Computed values

| Formula | Symmetry | Case | Method | Remark | Result |
|---|---|---|---|---|---|
| BaMgAu2Zn2 | P-3m1 | (10-10) surface, 7.8 Å film | r2SCAN | - | electronic density of states near the Fermi level (within about 0.2 eV) 0.483 states/eV per atom |
| Rb4Au2SbBi | Amm2 | Cd substituting for Au, 1 in 8 | HSE06 | - | calculated widest gap in the density of states around EF 1.193 eV; calculated E_gap (HOMO-LUMO) 0.000 eV |
| Ag2SiSeTe2 | Cmc21 | (010) surface, 7.4 Å film | r2SCAN | - | γ_surf 0.14 J/m2 |
| Ta6AgAu3 | Amm2 | - | EAM (force field) | doubtful: it relaxed to a cell whose proportions differ from the given one's by over 8% | B0 153 GPa |
| Co3Ni4Al7 | Pm | - | r2SCAN+rVV10 | - | electronic density of states near the Fermi level (within about 0.4 eV) 0.512 states/eV per atom |
| Nb2Ru | P-3m1 | (11-20)-oriented surface, 4.5 Å thick film | MS-PBEl | doubtful: it includes the strain energy of another functional's geometry | γ_surf 2.40 J/m2 |
| ordered RuGe0.5Si0.5 | Fm-3m | - | TM | - | electronic density of states near the Fermi level (within about 0.2 eV) 0.178 states/eV per atom; average Fermi velocity 8.710 10⁵ m/s |
| V5Ir4Pt | P4/mmm | - | HSE06 | - | electronic density of states near the Fermi level (within about 0.2 eV) 0.747 states/eV per atom |
| monoclinic BaIrO3 | C2/m | Cu substituting for Ir (site 2 of 4), 1 in 6 | PBEsol | doubtful | substitution energy 0.33 eV |
| LaCu2F6 | C2/m | (0 1 0)-oriented surface, 4.1 Å thick film | r2SCAN | - | net magnetic moment μ 0.11 μ_B/atom |
| Sc4Pt2PdAg | R-3m | neutral antisite platinum on the palladium sublattice, relative to the pure elements, supercell of 32 atoms | r2SCAN | - | ΔEf -0.74 eV |
| IrPtCo6Ni2 | Pm | - | LDA | doubtful: it includes the strain energy of another functional's geometry | formation energy per atom 0.12 eV/atom |
| Y3Rh3In2 | P63/mcm | neutral vacant yttrium site, relative to the pure elements, supercell of 32 atoms | OFR2 | doubtful: it includes the strain energy of another functional's geometry | ΔEf 3.42 eV |
| Ta2MoMn | P4/mmm | - | MACE-MPA-0 (machine-learned potential) | - | C44 76.80 GPa; Poisson's ratio from the Hill-averaged bulk and shear moduli 0.344; longitudinal acoustic velocity (polycrystalline average) 5.529 km/s; transverse elastic wave velocity in the polycrystal 2.697 km/s; Debye temperature from elastic constants 359.5 K |
| Zr6AlO | R-3 | - | SevenNet-0 (machine-learned potential) | - | volume 20.1 Å3/atom |
| Fe4Pd4Ni | I4/mmm | - | PET-OMat-S (machine-learned potential) | without LO-TO splitting | highest phonon wavenumber at q = 0 (without LO–TO splitting) 233 cm^-1 |